Simulation summary

[LDA] ZrPdSi [P-62m]: DOS near EF (about ±0.2 eV) = 0.416 states/eV per atom, relative total energy (Pnma phase taken as zero) = 48.22 meV atom⁻¹
[PBEsol] V₄RhPt [F4̄3m]: DOS near EF (about ±0.2 eV) = 0.920 states/eV per atom
[PBEsol] BaHgGe [P63/mmc] (remark: doubtful): DOS near EF (about ±0.2 eV) = 0.195 states/eV per atom
[PBEsol] Ta₂VWN₄ [P3m1], biaxially strained by -2.4% in the (0001) plane: DOS near EF (about ±0.2 eV) = 0.233 states/eV per atom, ΔE vs. the undeformed cell = 29.66 meV atom⁻¹, ⟨σ∥⟩ (tension positive) = -20.56 GPa
[r2SCAN] LuFeSi [P4/nmm]: DOS near EF (about ±0.2 eV) = 0.675 states/eV per atom, polycrystalline shear modulus in the Voigt-Reuss-Hill approximation = 71.83 GPa, VRH Young's modulus = 179.0 GPa, ν (Hill average) = 0.246, speed of sound (longitudinal, polycrystalline) = 4.953 km s⁻¹, transverse sound velocity vt of the polycrystalline aggregate = 2.875 km s⁻¹
[PBEsol+SOC] Fe₂Ga₂Se₅ [P3̄m1], fixed Fe₂Ga₂S₅ cell: DOS near EF (about ±0.2 eV) = 0.879 states/eV per atom, largest local magnetic moment (spin contribution) = 2.671 μB, maximum on-site orbital magnetic moment (absolute value) = 0.161 μB
[HSE06] ZrSc₂Pt₃Cd₃ [Amm2]: DOS near EF (about ±0.2 eV) = 0.583 states/eV per atom
[PBEsol] Tb2O3 [P-3m1]: DOS near EF (about ±0.2 eV) = 2.561 states/eV per atom, spin polarisation in the vicinity of the Fermi level = -100 %, largest local magnetic moment (spin contribution) = 5.813 μB
[PBEsol] Co₂NiCu₂ [C2/m], uniaxial [010] strain of -1%: DOS near EF (about ±0.2 eV) = 1.027 states/eV per atom, spin polarisation in the vicinity of the Fermi level = -67.55 %, largest local magnetic moment (spin contribution) = 1.548 μB, ΔE vs. the undeformed cell = 0.826 meV atom⁻¹, axial stress under uniaxial loading (tensile positive) = -2.714 GPa
[HISS] PoCl₂ [Fm3̄m]: DOS near EF (about ±0.2 eV) = 0.911 states/eV per atom, avg. Fermi velocity vF = 5.261 10⁵ m/s, relative total energy (P4/mmm phase taken as zero) = 262.7 meV atom⁻¹
[vdW-DF-cx] SnSe₂ [R3̄m]: DOS near EF (about ±0.2 eV) = 0.225 states/eV per atom, avg. Fermi velocity vF = 3.095 10⁵ m/s
[N12] Cr₄Ga [I4/m]: DOS near EF (about ±0.2 eV) = 1.016 states/eV per atom
[HSE06] PdTe₅ [C2/m], biaxially strained by -1% in the (001) plane: DOS near EF (about ±0.2 eV) = 0.096 states/eV per atom
[optB86b-vdW] LuPd₅Al₂ [I4/mmm], fixed NpPd₅Al₂ cell: DOS near EF (about ±0.2 eV) = 0.275 states/eV per atom
[MS0] Sr₂Ga₂Bi [Cmmm], biaxially strained by +2% in the (001) plane: DOS near EF (about ±0.2 eV) = 0.554 states/eV per atom
[TPSS] Mg3Pt2Ga4 [C2/m]: DOS near EF (about ±0.2 eV) = 0.271 states/eV per atom
[WC] AuGeSb [F4̄3m], uniaxial [110] strain of +1%: DOS near EF (about ±0.2 eV) = 0.282 states/eV per atom, avg. Fermi velocity vF = 7.972 10⁵ m/s
[LDA] Fe₂Mn₃Pt [P3̄m1]: DOS near EF (about ±0.2 eV) = 0.993 states/eV per atom, spin polarisation in the vicinity of the Fermi level = 65.66 %, largest local magnetic moment (spin contribution) = 2.488 μB
[r2SCAN] HfZnBi [I4/mmm], shear strain of +4.5% between the [110] and [001] directions: DOS near EF (about ±0.2 eV) = 0.434 states/eV per atom, ΔE vs. the undeformed cell = 5.703 meV atom⁻¹, τ = 1.862 GPa
[r2SCAN] La2Mo2C3 [C2/m], -1.5% biaxial strain in the (100) plane (remark: doubtful: the average over energy may be far from the value at the Fermi level itself, and can even change the other way): DOS near EF (about ±0.2 eV) = 0.396 states/eV per atom
[r2SCAN] Zr₃TiSe [Pm3̄m]: DOS near EF (about ±0.2 eV) = 0.803 states/eV per atom
[PBEsol] Hf₃Co₄Ga [P4/mmm]: DOS near EF (about ±0.2 eV) = 0.836 states/eV per atom, spin polarisation in the vicinity of the Fermi level = 1.96 %, largest local magnetic moment (spin contribution) = 0.422 μB
[MS-B86bl] TiCo₇ [P6̄m2] (remark: doubtful): DOS near EF (about ±0.2 eV) = 0.971 states/eV per atom, spin polarisation in the vicinity of the Fermi level = -64.16 %, largest local magnetic moment (spin contribution) = 1.752 μB
[PBEsol+SOC] Ta₅Mn₄Fe [P4/mmm]: DOS near EF (about ±0.2 eV) = 0.438 states/eV per atom, largest local magnetic moment (spin contribution) = 0.886 μB, maximum on-site orbital magnetic moment (absolute value) = 0.036 μB